Computed values

α-cristobalite SiO2(101) with a single-silanol density of 4.9 nm⁻², reaction O-SiH2Me* + NH3 → O-SiHMe(NH2)* + H2 (co-reactant's ligand exchange; following O-H* + SiH3Me → O-SiH2Me* + H2; the grafted Si is bonded to one O of the surface), 1.63 nm² cell by HSE06-D3(BJ)//r2SCAN+rVV10 with a CCSD(T) cluster correction (remark: r2SCAN+rVV10 missed its lab check on barriers; a higher saddle may lie on the way) → E_act (adsorbed reactants → TS) 1.57 eV, saddle-point energy relative to the reactant asymptote 0.90 eV, transition-state energy relative to the adsorbed products 1.81 eV
hydroxyl-terminated α-Al2O3(0001), 15.3 bridging OH per nm², reaction O-H* + O-AlBr2* → (O)2AlBr* + HBr (later ligand exchange; following O-H* + AlBr3 → O-AlBr2* + HBr; the grafted Al is bonded to one O and two OH of the surface), 1.37 nm² cell by r2SCAN+rVV10 (remark: this method missed its lab check on barriers) → ΔE‡ 0.42 eV, Ea,rev (from an intermediate) 0.18 eV, overall reaction barrier, maximum energy rise from any state to a subsequent state, including product desorption 0.80 eV
otherwise Cl-terminated Ge(001)-(2×1), reaction SnCl4(g) → SnCl3* + Cl* (dissociative adsorption) at the two atoms of one dimer (bare Ge and bare Ge), 2.56 nm² cell by rev-vdW-DF2//r2SCAN+rVV10 (remark: r2SCAN+rVV10 missed its lab check on barriers) → barrier height referenced to the adsorbed state 0.19 eV, ΔETS with reactants at infinite separation as reference -0.45 eV, Ea,rev (from an intermediate) 1.11 eV, overall energy barrier (largest rise from any state to a later one) 0.19 eV
(2×1) Si(100) with one fluorine atom chemisorbed on each atom of the surface dimers, etch step Cl2(g) → Cl (on a further Si and a further Si) + Cl (on the site's own Si), with the surface's Si-Si parted (the first reaction of Cl2 near the Si-Si back bond of (*Si)2SiF2; once the site has reacted with 1 F2), 1.18 nm² cell by rev-vdW-DF2//r2SCAN+rVV10 (remark: r2SCAN+rVV10 missed its lab check on barriers; a lower path may exist; another bond may react more easily) → E_act (adsorbed reactants → TS) 0.27 eV, saddle-point energy relative to the separated-reactant asymptote 0.07 eV, ΔE‡_rev 1.30 eV, overall energy barrier (largest rise from any state to a later one) 0.27 eV
adsorbate-free GaAs(110), reaction PH2C(CH3)3(g) → PHC(CH3)3* + H* (dissociative adsorption; PHC(CH3)3 goes to the As atom and H to the Ga atom) at two top atoms that face each other across a trough (bare Ga and bare As), 1.35 nm² cell by ωB97M-V//r2SCAN+rVV10 (remark: r2SCAN+rVV10 missed its lab check on barriers; a higher saddle may lie on the way) → barrier height referenced to the adsorbed state 1.54 eV, ΔETS with reactants at infinite separation as reference 0.32 eV, backward reaction barrier 0.60 eV
β-Si3N4(0001) terminated with 6.0 NH2 and 6.0 NH groups per nm², reaction N-H* + Ge(OEt)4 → N-Ge(OEt)3* + EtOH (first ligand exchange), 1.50 nm² cell by r2SCAN+rVV10 (remark: this method missed its lab check on barriers) → E_act (adsorbed reactants → TS) 0.60 eV, saddle-point energy relative to the reactant asymptote -0.39 eV, transition-state energy relative to the adsorbed products 0.48 eV, effective barrier with desorption included (largest climb from any state to a later one along the reaction path) 0.60 eV
fluorinated anatase TiO2(001) with 4.7 terminal F per nm², etch step *TiF + HF(g) → *TiF-F + H (on 1 O) (HF splitting its H-F bond), 1.28 nm² cell by RPBE//r2SCAN+rVV10 (remark: not checked against measurements; a higher saddle may lie on the way; the saddle covers only a later part of the step) → E(TS) − E(adsorbed state) 0.16 eV, saddle-point energy relative to the separated reactants 0.36 eV, overall barrier (largest rise from any state to a later one) 0.36 eV
hydroxylated bixbyite In2O3(111) surface with a bridging OH density of 3.4 nm⁻², reaction O-InMe2* + O3 → O-InMe(CH2-OOOH)* (oxidant's insertion; following O-H* + InMe3 → O-InMe2* + CH4; the grafted In is bonded to one O and one OH of the surface), 1.78 nm² cell by RPBE//r2SCAN+rVV10 (remark: not checked against measurements; a higher saddle may lie on the way; a lower path may exist; one determinant describes ozone poorly) → barrier height referenced to the adsorbed state 0.51 eV, ΔETS with reactants at infinite separation as reference 0.82 eV, backward reaction barrier 2.23 eV, overall energy barrier (largest rise from any state to a later one) 0.82 eV